Within DFT-r2SCAN, Te4Se5 (space group P1) (remark: doubtful) is found to have a directional harmonic mean hole mass ⟨1/mh*⟩⁻¹ of 0.299 m_e.
A sheet of r-BN (space group R3m) (1 layer) was studied in LDA (VWN), where its directional harmonic mean hole mass ⟨1/mh*⟩⁻¹ equals 0.626 m_e.
In2Ga2AlP5 (space group R3m) was studied in DFT-PBE, where its directional harmonic mean hole mass ⟨1/mh*⟩⁻¹ equals 0.229 m_e, its GH equals 39.92 GPa, its Hill Young's modulus EH equals 100.4 GPa, its c11 equals 128.1 GPa and its c12 equals 41.64 GPa.
Within DFT-PBE, ordered Ga0.25Sc0.625In0.125N (space group P1) is found to have a directional harmonic mean hole mass ⟨1/mh*⟩⁻¹ of 0.527 m_e.
A sheet of Hf3ZrSe8 was studied in DFT-PBE, where its directional harmonic mean hole mass ⟨1/mh*⟩⁻¹ equals 0.180 m_e.
ordered Sc0.6Ga0.2In0.2N (space group Fmm2) was studied in DFT-r2SCAN (remark: doubtful), where its directional harmonic mean hole mass ⟨1/mh*⟩⁻¹ equals 0.497 m_e.
Within DFT-PBE, ordered ZrPtGe0.5Si0.5 (space group R3m) is found to have a directional harmonic mean hole mass ⟨1/mh*⟩⁻¹ of 0.427 m_e.
An atomically thin sheet of B2CS was studied in r2SCAN+rVV10, where its directional harmonic mean hole mass ⟨1/mh*⟩⁻¹ equals 0.389 m_e.
WTeMoO9 (space group P3m1) was studied in DFT-r2SCAN (remark: doubtful), where its directional harmonic mean hole mass ⟨1/mh*⟩⁻¹ equals 1.531 m_e.
Si3GeC2O2S2 (space group P1) was studied in DFT-PBE (remark: doubtful), where its directional harmonic mean hole mass ⟨1/mh*⟩⁻¹ equals 2.553 m_e.
TiGeSi2O8 (space group C2) was studied in PBEsol+U, where its directional harmonic mean hole mass ⟨1/mh*⟩⁻¹ equals 2.574 m_e.
Within DFT-PBE, ordered InSe0.5S0.5 (space group Pmn21) is found to have a directional harmonic mean hole mass ⟨1/mh*⟩⁻¹ of 0.625 m_e, a GH of 14.72 GPa, a Hill Young's modulus EH of 34.85 GPa, a VRH Poisson's ratio of 0.183 and a polycrystalline longitudinal sound velocity of 2.707 km/s.